With LDA, we obtain for Sc-substituted polar orthorhombic HfO$_2$ with Sc on 6.25% of cation sites and 1.56% of the O sites vacant to compensate it ((111) film at +3% biaxial strain, one quasi-random Hf30Sc2O63 cell, single domain, axis 1 the long one and 3 along the polarization as counted from fluorite) (remark: not checked against measurements) a piezoelectric constant e31 of -2.53 C/m², a piezoelectric constant e32 of -1.82 C/m², a piezoelectric constant e15 of -0.35 C/m² and a piezoelectric constant e24 of 0.85 C/m².

Calculations on the reaction RuO(PhEt)* → Ru(PhEt)* + O* on Ru(10-11) (PhEt: ethylbenzene) with rev-vdW-DF2 (remark: this method puts whole depositions too far uphill) yield a reaction energy (each species adsorbed separately) of -0.18 eV.

Calculations on the band of the S-C stretch of CH2 bonded to C and S (mixed with the skeletal bend at CH2 bonded to C and S; one mode per cell) at the reacting site after the step EtSH → SEt* + H* (EtSH dissociates at a bond to H) on bare Cu(111) (0.9 nm² cell) with rev-vdW-DF2 (remark: the product may have lower forms) yield a mean length of the stretching bonds of 1.866 Å.

With HSE06, we obtain for a regular Ga atom (as a self-trapping site) near the interface of amorphous HfO2 on amorphous InGaZnO4 (6.4 Å into the amorphous InGaZnO4 from interface 1, at a site bonded to 4 O) (remark: one site in one model; shallow levels aren't counted) a stable charge across the gap of amorphous InGaZnO4 of 0.00 e.